formula  case  functional  remark  result
the reaction Mo((CH3)3CN)N* → MoN* + (CH3)3CN* on Mo/N-terminated β-Mo2N(001)  -  optB88-vdW//rev-vdW-DF2  this method puts whole depositions too far uphill; the program warned about an electronic state  reaction energy with each species adsorbed separately 0.46 eV
CH3C(C)C(CH)CH3* dissociation to CH3C(C)C(C)CH3* + H* at the (0001) surface of ruthenium  -  harmonic transition-state theory on rev-vdW-DF2  this method missed its lab check on barriers  base-10 logarithm of the forward reaction rate constant in s⁻¹ at 200 °C 11.0; base-10 logarithm of the forward reaction rate constant in s⁻¹ at 300 °C 11.4; base-10 logarithm of the forward reaction rate constant in s⁻¹ at 400 °C 11.7; log10 of the reverse rate constant in s⁻¹ at 300 °C, per site at unit coverages 8.2
aqueous cleavage of the Hf-N bond of Hf(NH2)3-NHHf(NH2)3 (a cluster model of a nitrogen-rich nitride of Hf) by OH⁻  3 further explicit waters, etchant at 1 mol/L, hydrolysis  r2SCAN-D4/SMD//B3LYP-D4  this method missed its lab check; the change with temperature is unreliable; the metal has fewer neighbors than in many solids, so may react far more easily than its film; the metal may hold too few waters; ωB97M-V's barriers on metals are below measured ones; forms with a further bridge, which can be much lower, were left out  per-bond log10 TST rate (rate in s⁻¹) for 1 M etchant at T = 80 °C 5.9
excess Rh atom dissolved in methylated organosilicate (SiCOH), one –CH3 per Si  charge +1, mean over cells' lowest sites  r2SCAN meta-GGA  this method missed its lab check; the glass is a bond-switching model  separation of the rhodium atom from its closest neighbor 2.09 Å
amorphous InGaZnO4  Zn atom (bonded to 5 O; 2.54 Å from the defect) at an O vacancy holding two H (charge 0; as two H on metals; the missing O was bonded to 3 In and 1 Ga; nearest metals Ga at 1.7 Å, In at 2.1 Å, In at 2.3 Å, In at 2.6 Å and Zn at 3.4 Å)  HSE06 on r2SCAN geometries  such values missed their lab check; a learned potential made the glass  ⁶⁷Zn quadrupole coupling constant (C_Q) 5.5 MHz
gas-phase DI channel e⁻ + WOI → 2e⁻ + WI⁺ + O  -  CCSD(T)//ωB97X-D3(BJ)  not checked against measurements; some of this molecule's thresholds have a large triples correction  thermochemical reaction threshold ΔE(0 K) 15.09 eV
[WF7(OH)]2- in aqueous media  dodecahedral, singlet  B3LYP-D4/C-PCM with no outer waters  -  shortest tungsten–fluorine bond length 1.943 Å; longest W–F bond length 2.013 Å; W–OH bond length 1.946 Å
gas-phase reaction e + N2H2 → N2H + H⁺ + 2e  parent molecule: diazene  ωB97M-V//ωB97X-D3(BJ)  -  thermochemical reaction threshold ΔE(0 K) 16.09 eV